rhombohedral MgZnSnSiO6 (No. 146) | MACE-MPA-0+D3(BJ) (machine-learned potential) | E_mix (ref. Zn2SnSiO6 and Mg2SnSiO6, both R3): -6.285 meV per atom
Mg3ZnSn2Si2O12 (R3) | GGA-PBEsol | E_mix (ref. Zn2SnSiO6 and Mg2SnSiO6, both R3): -1.047 meV per atom